Simulation summary

1. Hf1 S6 Ta1 Zr1 (space group P312), neutral O_i center, calculated in a cell of 27 atoms: r2SCAN+D3(BJ) maximum displacement of a host atom from its unrelaxed position 0.962 Å
2. Ag3 Al5 (space group P2/m), neutral Al_Ag center (next to 5 Ag and 7 Al), supercell of 32 atoms, under silver-rich conditions: r2SCAN+rVV10 ΔEf 0.27 eV
3. Nb2 W5 (space group R-3m), (10-11) face, d_slab = 7.6 Å: mBEEF WF 3.95 eV
4. Ca2PtPd3Ga4 (space group C222), Zn substituting for Ga (site 2 of 3), 1 in 12: optB88-vdW (remark: doubtful: it includes the strain energy of another functional's geometry) substitutional energy 0.16 eV